Computed values

Ti on nitride planes Al·Al·Al·Al·Al·Al·Al·Al·Al·Al on GaN at −2.2% strain, In in channel plane 2
functional: our DFT code (LDA)
remark: planes in order from the GaN
areal carrier density: 40.8 10¹²/cm²
φ_b,mean: 1.54 eV
minimum buckling height of the nitride planes: 0.57 Å
2DEG depth z_2DEG: 3.41 Å
subband splitting ΔE: 1.13 eV

ThOSe [P4/nmm]
functional: r2SCAN+rVV10
ρ_calc: 9.48 g/cc
E_compound − E_competing phases: -61 meV atom⁻¹
crystal binding energy relative to isolated atoms: 7.20 eV per atom
experiment: density 9.61 g/cm³ (PbFCl type, directly measured density)

TaAs [I4_1md], (1 0 5) surface
functional: r2SCAN
E_surf: 2.08 J/m2

Si, doped with 10^20.25 cm⁻³ B, grown at 700 °C
functional: VASP (PBEsol with hybrid band edges)
common logarithm of the number of holes per cubic centimeter: 20.25
acceptor level above the valence band maximum: 0.0274 eV
dopant supersaturation: 0.600 eV